Calculations on vacancy-compensated Zn-doped wurtzite Al0.75Sc0.25N (Zn on 6.25% of cation sites, vacancies on 2.08% of N sites) (no applied stress, one SQS realization with cell contents Al33Sc12Zn3N47, uniformly poled (one domain)) with HSE06 (remark: not checked against measurements) yield an elastic constant C11 of 305 GPa, an elastic constant C12 of 138 GPa, an elastic constant C13 of 120 GPa, an elastic constant C33 of 238 GPa and an elastic constant C44 of 94 GPa. With r²SCAN+rVV10, we obtain for Pca2₁ ZrO2 ((001)-oriented film, ε = -1% (biaxial), monodomain, x1 along the long cell axis, x3 along P referenced to fluorite) (remark: not checked against measurements) an elastic constant C11 of 419 GPa, an elastic constant C22 of 394 GPa, an elastic constant C33 of 391 GPa, an elastic constant C23 of 136 GPa, an elastic constant C13 of 126 GPa and an elastic constant C12 of 175 GPa. Calculations on HfO2:Mg (Pca2₁, 3.12% cation-site substitution, 1.56% of O sites vacant for charge balance) (fully relaxed (zero stress), one Hf31MgO63 SQS realization, single ferroelectric domain, Voigt axes 1 ∥ long lattice vector and 3 ∥ P counted from fluorite) with LDA (remark: not checked against measurements) yield an elastic constant C11 of 410 GPa, an elastic constant C22 of 404 GPa, an elastic constant C33 of 400 GPa, an elastic constant C23 of 138 GPa, an elastic constant C13 of 131 GPa and an elastic constant C12 of 164 GPa. With PBEsol, we obtain for polar orthorhombic (Pca21) Hf0.5Zr0.5O2 with Al on 12.5% of the cation sites and F on 6.25% of the anion sites (stress-free, one quasi-random Hf14Zr14Al4O60F4 cell, single domain, axis 1 the long one and 3 along the polarization as counted from fluorite) (remark: not checked against measurements; a more distorted form of the stress-free polar phase is lower) an elastic constant C11 of 281 GPa, an elastic constant C22 of 356 GPa, an elastic constant C33 of 360 GPa, an elastic constant C23 of 123 GPa, an elastic constant C13 of 80 GPa and an elastic constant C12 of 114 GPa. Calculations on yttrium-doped wurtzite Al0.75Sc0.25N (16.7% of cation sites) ((0001)-oriented film at +3% biaxial strain, single Al28Sc12Y8N48 special quasirandom structure, monodomain) with r²SCAN+rVV10 (remark: not checked against measurements) yield an elastic constant C11 of 243 GPa, an elastic constant C12 of 128 GPa, an elastic constant C13 of 122 GPa, an elastic constant C33 of 153 GPa and an elastic constant C44 of 111 GPa. With r2SCAN, we obtain for Hf0.5Zr0.5O2:Mn (Pca2₁, 9.38% cation-site substitution, 4.69% of O sites vacant for charge balance) (fully relaxed (zero stress), one Zr15Hf14Mn3O61 SQS realization, single ferroelectric domain, Voigt axes 1 ∥ long lattice vector and 3 ∥ P counted from fluorite) (remark: not checked against measurements) an elastic constant C11 of 317 GPa, an elastic constant C22 of 358 GPa, an elastic constant C33 of 358 GPa, an elastic constant C23 of 122 GPa, an elastic constant C13 of 104 GPa and an elastic constant C12 of 130 GPa. Calculations on Hf0.5Zr0.5O2:La (Pca2₁, 6.25% cation-site substitution, 1.56% of O sites vacant for charge balance) (ε_biax = -3%, (111) film, one Hf15Zr15La2O63 SQS, monodomain, axes: 1 long, 3 along P (P = 0 in fluorite)) with r2SCAN (remark: not checked against measurements) yield an elastic constant C11 of 384 GPa, an elastic constant C22 of 386 GPa, an elastic constant C33 of 394 GPa, an elastic constant C23 of 137 GPa, an elastic constant C13 of 135 GPa and an elastic constant C12 of 160 GPa. With LDA, we obtain for Hf0.5Zr0.5O2:Ga (Pca2₁, 6.25% cation-site substitution, 1.56% of O sites vacant for charge balance) (ε_biax = 0%, (001) film, one Hf15Zr15Ga2O63 SQS, monodomain, axes: 1 long, 3 along P (P = 0 in fluorite)) (remark: not checked against measurements) an elastic constant C11 of 363 GPa, an elastic constant C22 of 398 GPa, an elastic constant C33 of 399 GPa, an elastic constant C23 of 140 GPa, an elastic constant C13 of 121 GPa and an elastic constant C12 of 153 GPa. Calculations on wurtzite AlN with Y on 8.33% of the cation sites ((0001) film at -2% biaxial strain, one quasi-random Al44Y4N48 cell, single domain) with PBEsol (remark: not checked against measurements) yield an elastic constant C11 of 359 GPa, an elastic constant C12 of 159 GPa, an elastic constant C13 of 121 GPa, an elastic constant C33 of 347 GPa and an elastic constant C44 of 89 GPa. With PBEsol, we obtain for the polar Pca2₁ phase of Hf0.5Zr0.5O2 with 6.25 cat.% Y and 6.25 cat.% Ta (fully relaxed (zero stress), one Hf14Zr14Y2Ta2O64 SQS realization, single ferroelectric domain, Voigt axes 1 ∥ long lattice vector and 3 ∥ P counted from fluorite) (remark: not checked against measurements) an elastic constant C11 of 367 GPa, an elastic constant C22 of 381 GPa, an elastic constant C33 of 368 GPa, an elastic constant C23 of 127 GPa, an elastic constant C13 of 114 GPa and an elastic constant C12 of 146 GPa. Calculations on lutetium-doped wurtzite GaN (16.7% of cation sites) ((0001)-oriented film at +3% biaxial strain, single Ga40Lu8N48 special quasirandom structure, monodomain) with r2SCAN (remark: not checked against measurements) yield an elastic constant C11 of 262 GPa, an elastic constant C12 of 99 GPa, an elastic constant C13 of 99 GPa, an elastic constant C33 of 245 GPa and an elastic constant C44 of 90 GPa. With r2SCAN, we obtain for HfO2:Al (Pca2₁, 12.5% cation-site substitution, 3.12% of O sites vacant for charge balance) (ε_biax = -2%, (001) film, one Hf28Al4O62 SQS, monodomain, axes: 1 long, 3 along P (P = 0 in fluorite)) (remark: not checked against measurements; a more distorted form of the stress-free polar phase is lower) an elastic constant C11 of 325 GPa, an elastic constant C22 of 385 GPa, an elastic constant C33 of 386 GPa, an elastic constant C23 of 131 GPa, an elastic constant C13 of 78 GPa and an elastic constant C12 of 147 GPa. Calculations on HfO2:Al (Pca2₁, 6.25% cation-site substitution, 1.56% of O sites vacant for charge balance) (ε_biax = +1%, (111) film, one Hf30Al2O63 SQS, monodomain, axes: 1 long, 3 along P (P = 0 in fluorite)) with PBEsol (remark: not checked against measurements) yield an elastic constant C11 of 305 GPa, an elastic constant C22 of 368 GPa, an elastic constant C33 of 382 GPa, an elastic constant C23 of 123 GPa, an elastic constant C13 of 90 GPa and an elastic constant C12 of 112 GPa. With r2SCAN, we obtain for ZrO2:Y (Pca2₁, 6.25% cation-site substitution, 1.56% of O sites vacant for charge balance) (fully relaxed (zero stress), one Zr30Y2O63 SQS realization, single ferroelectric domain, Voigt axes 1 ∥ long lattice vector and 3 ∥ P counted from fluorite) (remark: not checked against measurements) an elastic constant C11 of 337 GPa, an elastic constant C22 of 373 GPa, an elastic constant C33 of 372 GPa, an elastic constant C23 of 125 GPa, an elastic constant C13 of 104 GPa and an elastic constant C12 of 134 GPa. Calculations on Ti-doped wurtzite Al0.75Sc0.25N with Ti on 12.5% of cation sites and charge-compensating vacancies on 4.17% of cation sites (no applied stress, one SQS realization with cell contents Al28Sc12Ti6N48, uniformly poled (one domain)) with r2SCAN (remark: not checked against measurements) yield an elastic constant C11 of 295 GPa, an elastic constant C12 of 157 GPa, an elastic constant C13 of 124 GPa, an elastic constant C33 of 156 GPa and an elastic constant C44 of 112 GPa. With PBEsol, we obtain for indium-doped wurtzite Al0.67Sc0.33N (2.08% of cation sites) (no applied stress, one SQS realization with cell contents Al31Sc16InN48, uniformly poled (one domain)) (remark: not checked against measurements) an elastic constant C11 of 292 GPa, an elastic constant C12 of 147 GPa, an elastic constant C13 of 132 GPa, an elastic constant C33 of 186 GPa and an elastic constant C44 of 95 GPa. With r²SCAN+rVV10, we obtain for wurtzite AlN with B on 16.7% of the cation sites ((0001) film at +3% biaxial strain, one quasi-random Al40B8N48 cell, single domain) (remark: not checked against measurements) an elastic constant C11 of 347 GPa, an elastic constant C12 of 94 GPa, an elastic constant C13 of 110 GPa, an elastic constant C33 of 325 GPa and an elastic constant C44 of 137 GPa. With r²SCAN+rVV10, we obtain for indium-doped wurtzite AlN (16.7% of cation sites) ((0001)-oriented film at -2% biaxial strain, single Al40In8N48 special quasirandom structure, monodomain) (remark: not checked against measurements) an elastic constant C11 of 398 GPa, an elastic constant C12 of 163 GPa, an elastic constant C13 of 111 GPa, an elastic constant C33 of 412 GPa and an elastic constant C44 of 97 GPa. Calculations on cation–anion codoped Pca2₁ HfO2 (La on 3.12% of cation sites, F on 1.56% of anion sites) (fully relaxed (zero stress), one Hf31LaO63F SQS realization, single ferroelectric domain, Voigt axes 1 ∥ long lattice vector and 3 ∥ P counted from fluorite) with LDA (remark: not checked against measurements) yield an elastic constant C11 of 416 GPa, an elastic constant C22 of 407 GPa, an elastic constant C33 of 387 GPa, an elastic constant C23 of 141 GPa, an elastic constant C13 of 132 GPa and an elastic constant C12 of 170 GPa. Calculations on Ca/Hf co-substituted wurtzite AlN with cation-site fractions of 12.5% Ca and 12.5% Hf (no applied stress, one SQS realization with cell contents Al36Ca6Hf6N48, uniformly poled (one domain)) with LDA (remark: not checked against measurements) yield an elastic constant C11 of 297 GPa, an elastic constant C12 of 144 GPa, an elastic constant C13 of 124 GPa, an elastic constant C33 of 229 GPa and an elastic constant C44 of 91 GPa. With r2SCAN, we obtain for ZrO2:Sc (Pca2₁, 6.25% cation-site substitution, 1.56% of O sites vacant for charge balance) (ε_biax = +1%, (001) film, one Zr30Sc2O63 SQS, monodomain, axes: 1 long, 3 along P (P = 0 in fluorite)) (remark: not checked against measurements) an elastic constant C11 of 289 GPa, an elastic constant C22 of 365 GPa, an elastic constant C33 of 364 GPa, an elastic constant C23 of 116 GPa, an elastic constant C13 of 84 GPa and an elastic constant C12 of 101 GPa. With r2SCAN, we obtain for Hf0.5Zr0.5O2:Y (Pca2₁, 18.8% cation-site substitution, 4.69% of O sites vacant for charge balance) (fully relaxed (zero stress), one Hf13Zr13Y6O61 SQS realization, single ferroelectric domain, Voigt axes 1 ∥ long lattice vector and 3 ∥ P counted from fluorite) (remark: not checked against measurements; the polar phase is strongly distorted; a more distorted form of the stress-free polar phase is lower) an elastic constant C11 of 333 GPa, an elastic constant C22 of 376 GPa, an elastic constant C33 of 366 GPa, an elastic constant C23 of 123 GPa, an elastic constant C13 of 100 GPa and an elastic constant C12 of 129 GPa. Calculations on Pca2_1 ZrO2:(Gd,Si) with 6.25% Gd and 3.12% Si on the cation sublattice and 1.56% charge-compensating V_O on the O sublattice (fully relaxed (zero stress), one Zr29Gd2SiO63 SQS realization, single ferroelectric domain, Voigt axes 1 ∥ long lattice vector and 3 ∥ P counted from fluorite) with LDA (remark: not checked against measurements) yield an elastic constant C11 of 349 GPa, an elastic constant C22 of 380 GPa, an elastic constant C33 of 377 GPa, an elastic constant C23 of 136 GPa, an elastic constant C13 of 132 GPa and an elastic constant C12 of 151 GPa. With r²SCAN+rVV10, we obtain for polar orthorhombic (Pca21) HfO2 with uncompensated vacancies on 1.56% of the O sites ((111) film at +2% biaxial strain, Hf32O63 cell, single domain, axis 1 the long one and 3 along the polarization as counted from fluorite) (remark: not checked against measurements) an elastic constant C11 of 334 GPa, an elastic constant C22 of 392 GPa, an elastic constant C33 of 382 GPa, an elastic constant C23 of 116 GPa, an elastic constant C13 of 87 GPa and an elastic constant C12 of 119 GPa.